We ran rev-vdW-DF2 on Cl₂Sb₂ScTa [P2/m] (lattice fixed to that of ScTaBi₂Cl₂) and found that its density of states within about 0.2 eV of the Fermi level is 0.396 states/eV per atom.
We ran revPBE on rock-salt NTi ([111] axis strained by +1.5%, remaining dimensions unchanged) and found that its density of states within about 0.2 eV of the Fermi level is 0.417 states/eV per atom and its mean Fermi velocity is 7.081 10⁵ m/s.